{"compound": "SiO2(101) (α-cristobalite) with 4.9 F nm⁻²", "system": "ligand transfer F* + ZrCl4 → Cl* + ZrFCl3, which hands Cl to a top Si atom (originally bonded to 3 O and 1 F), surface unit cell of 1.63 nm²", "method": "HSE06-D3(BJ)//r²SCAN+rVV10", "remark": "not checked against measurements", "adsorption energy before reaction (negative if bound) [eV]": -0.52, "reaction energy (from the separated reactants to the separated products) [eV]": 0.29, "reaction energy (from the separated reactants to the adsorbed products, before desorption) [eV]": -0.26, "desorption energy of the gaseous product [eV]": 0.55}
{"compound": "Si(100)-(2×1), with one Cl on each dimer atom", "system": "etch step (*Si)2(*SiCl)Si• + Cl2(g) → (*Si)2(*SiCl)SiCl + Cl(g) (the dangling bond taking Cl from Cl2), 1.18 nm² cell", "method": "HSE06-D3(BJ)//r²SCAN+rVV10", "remark": "not checked against measurements; without the halogen atom's spin-orbit coupling", "adsorption energy before reaction (negative if bound) [eV]": -0.33, "reaction energy (from the separated reactants to the separated products) [eV]": -1.59}
{"compound": "β-Si3N4(0001) surface with 6.0 NH2/nm² and 6.0 NH/nm²", "system": "reaction Al-N-H* + TaCl5 → Al-N-TaCl4* + HCl (next cycle's ligand exchange; following N-H* + AlMe3 → N-AlMe2* + CH4 and then N-AlMe2* + NH3 → N-AlMe(NH2)* + CH4 and then N-AlMe(NH2)* + NH3 → N-Al(NH2)2* + CH4; the grafted Al is bonded to one N and two NH2 of the surface), 1.50 nm² surface cell", "method": "rev-vdW-DF2//r²SCAN+rVV10", "remark": "not checked against measurements; includes a rearrangement of the surface; other bonds change too", "adsorption energy before reaction (negative if bound) [eV]": -2.34}
{"compound": "Ge(100)-(2×1):Br with one Br per dimer atom", "system": "etch step (*Ge)2(*GeBr)GeBr + H2O(g) → (*Ge)2GeBr(OH) + *GeHBr (H2O breaking the Ge-Ge dimer bond), 1.28 nm² supercell", "method": "r²SCAN+rVV10", "remark": "not checked against measurements", "adsorption energy before reaction (negative if bound) [eV]": -0.51, "reaction energy (from the separated reactants to the product) [eV]": 1.02, "reaction energy (from the separated reactants to the product, at the best site found) [eV]": 0.74}
{"compound": "otherwise H-covered diamond(110)", "system": "reaction H(g) + CH3* → CH4(g) (abstraction by a radical) at a surface C atom, a neighbouring C bears H, 1.07 nm² cell", "method": "RPBE//r²SCAN+rVV10", "remark": "not checked against measurements", "adsorption energy before reaction (negative if bound) [eV]": 0.05, "reaction energy (from the separated reactants to the separated products) [eV]": -2.48, "reaction energy (from the separated reactants to the adsorbed products, before desorption) [eV]": -2.39, "desorption energy of the gaseous product [eV]": -0.09}